Simulation summary

formula & symmetry & system & method & remark & result & experiment \\
\hline
Ta10Nb3 & P-1 & - & r²SCAN & - & unit-cell parameter a 5.477 Å; lattice parameter b 5.490 Å; c lattice constant 8.082 Å; volumetric mass density 14.78 g/cm3; average distance from each atom to its closest neighbor 2.840 Å; minimum interatomic distance 2.819 Å & - \\
Cu3AsS4 & P-43m & Mg substituting for As, 1 in 4 & r²SCAN & - & unit-cell parameter a 5.266 Å; mean dopant–neighbour distance over the 4 closest atoms 2.431 Å; relative variation of the volume per atom 0.563 % & - \\
Cu$_2$Co$_5$ & R-3m, no. 166 & - & GGA-PBEsol & - & unit-cell parameter a 2.462 Å; c lattice constant 42.69 Å & - \\
InBP$_2$ & P3m1, no. 156 & - & r²SCAN & - & unit-cell parameter a 3.647 Å; c lattice constant 12.63 Å & - \\
CoTi$_2$ & Fd-3m, no. 227 & - & r²SCAN & - & unit-cell parameter a 11.16 Å & a = 11.3 Å (cubic) \\
RhTi$_2$ & I4/mmm, no. 139 & antimony replacing titanium (Sb$_{Ti}$), x_Sb = 25% & r²SCAN & - & unit-cell parameter a 2.969 Å; c lattice constant 10.84 Å; mean dopant–neighbour distance over the 14 closest atoms 2.965 Å; relative variation of the volume per atom 4.523 % & - \\
MgHN & Ama2, no. 40 & carbon replacing nitrogen (C$_{N}$), 1-in-16 replacement & r²SCAN & - & unit-cell parameter a 5.524 Å; lattice parameter b 4.603 Å; c lattice constant 4.567 Å; ⟨d$_{NN}$⟩ at the dopant site 1.110 Å; relative variation of the volume per atom 1.305 % & - \\
Sr2MgPd4Sb3 & P-4m2 & Bi substituting for Sb (5-fold site), 6.67% Bi & r²SCAN & - & unit-cell parameter a 4.596 Å; c lattice constant 10.86 Å; mean dopant–neighbour distance over the 5 closest atoms 2.822 Å; relative variation of the volume per atom 0.491 % & - \\
Ga$_3$Co$_4$Ge & P4/mmm, no. 123 & - & GGA-PBEsol & - & unit-cell parameter a 2.844 Å; c lattice constant 11.45 Å & - \\
BiTa$_2$K$_3$O$_9$ & P-3m1, no. 164 & hafnium replacing tantalum (Hf$_{Ta}$), 1-in-4 replacement & r²SCAN & - & unit-cell parameter a 5.758 Å; c lattice constant 7.067 Å; mean dopant–neighbour distance over the 6 closest atoms 2.062 Å; relative variation of the volume per atom 1.834 % & - \\
Ga$_2$In$_3$As$_3$Sb$_2$ & Imm2, no. 44 & - & r²SCAN & - & unit-cell parameter a 4.321 Å; lattice parameter b 4.338 Å; c lattice constant 30.56 Å; volumetric mass density 5.521 g/cm3; average distance from each atom to its closest neighbor 2.615 Å; minimum interatomic distance 2.527 Å & - \\
PdZrSrTe$_3$ & P2$_1$/m, no. 11 & - & r²SCAN & - & unit-cell parameter a 8.156 Å; lattice parameter b 4.179 Å; c lattice constant 10.47 Å; volumetric mass density 6.532 g/cm3; average distance from each atom to its closest neighbor 2.865 Å; lattice angle β of the conventional cell 107.8 deg & - \\
Ti$_2$NbSi$_2$C$_5$ & P3m1, no. 156 & - & r²SCAN & - & unit-cell parameter a 3.239 Å; c lattice constant 13.47 Å & - \\
iron indium sulfide & I-42m, no. 121 & - & r²SCAN & - & unit-cell parameter a 5.597 Å; c lattice constant 11.03 Å & - \\
Cu$_5$Ag$_2$Ni & R3m, no. 160 & lithium replacing copper (Li$_{Cu}$) (site 2 of 5), x_Li = 20% & r²SCAN & - & unit-cell parameter a 2.662 Å; c lattice constant 51.51 Å; mean dopant–neighbour distance over the 12 closest atoms 2.632 Å; relative variation of the volume per atom 2.084 % & - \\
gamma-Ta$_2$Ba$_4$O$_9$ & P6$_3$/m, no. 176 & yttrium replacing barium (Y$_{Ba}$) (site 2 of 3), 1-in-8 replacement & r²SCAN & - & unit-cell parameter a 6.063 Å; c lattice constant 15.62 Å; mean dopant–neighbour distance over the 6 closest atoms 2.244 Å; relative variation of the volume per atom -6.461 % & - \\
Mn$_3$Ta & P3m1, no. 156 & - & r²SCAN & not the ground state; doubtful & unit-cell parameter a 4.886 Å; c lattice constant 7.777 Å & - \\
BiPd$_6$La & P4/mmm, no. 123 & silicon replacing bismuth (Si$_{Bi}$), 1-in-4 replacement & r²SCAN & - & unit-cell parameter a 4.193 Å; c lattice constant 8.013 Å; mean dopant–neighbour distance over the 12 closest atoms 2.778 Å; relative variation of the volume per atom -1.514 % & - \\
pentaniobium trisilicide & P6$_3$/mcm, no. 193 & gallium replacing silicon (Ga$_{Si}$), 1-in-12 replacement & r²SCAN & - & unit-cell parameter a 7.552 Å; c lattice constant 5.266 Å; relative variation of the volume per atom 0.492 % & - \\
Rh$_6$MnCr$_5$ & Cmmm, no. 65 & - & GGA-PBEsol & not the ground state; doubtful & unit-cell parameter a 3.724 Å; lattice parameter b 11.27 Å; c lattice constant 7.226 Å; volumetric mass density 10.21 g/cm3; average distance from each atom to its closest neighbor 2.590 Å; minimum interatomic distance 2.577 Å & - \\
AlAgMg$_2$Te$_4$ & I-42m, no. 121 & zinc replacing aluminum (Zn$_{Al}$), 1-in-5 replacement & r²SCAN & - & unit-cell parameter a 6.427 Å; c lattice constant 12.48 Å; mean dopant–neighbour distance over the 4 closest atoms 2.645 Å; relative variation of the volume per atom -0.180 % & - \\
ZnBaGe & - & (11-20) slab, ~9 Å thick & GGA-PBEsol & - & unit-cell parameter a 7.586 Å; lattice parameter b 9.677 Å; average distance from each atom to its closest neighbor 2.707 Å; geometric thickness (center to center of the outermost atoms) 6.831 Å & - \\
NbHf$_2$ScO$_8$ & C2, no. 5 & - & HSE & - & unit-cell parameter a 5.032 Å; c lattice constant 10.37 Å & - \\
Pt$_2$TaSSe$_5$ & Cm, no. 8 & - & r2SCAN+D3(BJ) & - & unit-cell parameter a 18.37 Å; lattice parameter b 3.600 Å; c lattice constant 5.949 Å & - \\